{"formula": "the gas-phase dissociative ionization e⁻ + ZrI3 → ZrI2⁺ + I + 2 e⁻", "xc": "PBE0-D3(BJ)//ωB97X-D3(BJ)", "remark": "not checked against measurements; includes a large, rough spin-orbit shift", "0 K thermochemical threshold energy [eV]": 10.70}
{"formula": "gas-phase dissociative electron attachment e⁻ + InCl2(StBu) → InCl(StBu) + Cl⁻", "xc": "ωB97M-V//ωB97X-D3(BJ)", "remark": "not checked against measurements", "0 K thermochemical threshold energy [eV]": 0.27}